DFT results

compound, symmetry, case, theory, remark, result
triclinic lithium tungsten oxide Li4WO5, P-1, W-site Nb, HSE06, -, acceptor level (-1/0) above E_v 1.01 eV; acceptor level (-1/0) below E_c 4.05 eV
tetragonal GaCu2BS4, I-4, "Cu vacancy, 2c site (0, 0.5, 0.25)", DD-RSH-CAM, -, acceptor level (-1/0) above E_v 0.82 eV; acceptor level (-1/0) below E_c 2.71 eV
triclinic Mo2Ag2O7, -, "Ag-site Er, Wyckoff site 2i, x = 0.23, y = 0.73, z = 0.54", r2SCAN with HSE06 band edges, further charges may be stable; 4f levels left out, double donor level (+1/+2) above E_v 2.15 eV; double donor level (+1/+2) below E_c 0.94 eV
tetragonal ordered Mg0.5Hg0.25Cd0.25S, I-42m, Cd-site Li, r2SCAN with HSE06 band edges, -, transition level (-1/+1) above E_v 0.69 eV; transition level (-1/+1) below E_c 1.89 eV